Calculated properties

At the B2GP-PLYP-D3(BJ)//ωB97X-D3(BJ) level, the gas-phase ion-pair formation e⁻ + MnCp(CO)2(PF3) → MnCp(CO)(PF3)⁻ + CO⁺ + e⁻ (remark: not checked against measurements; the double hybrid and the other functionals disagree; spin-contaminated) shows a reaction threshold energy from thermochemistry at 0 K of 16.00 eV.

At the CCSD(T)//ωB97X-D3(BJ) level, the gas-phase dissociative electron attachment e⁻ + ScCl2(NEt2) → ScCl(NEt2) + Cl⁻ (remark: not checked against measurements) shows a reaction threshold energy from thermochemistry at 0 K of 1.93 eV.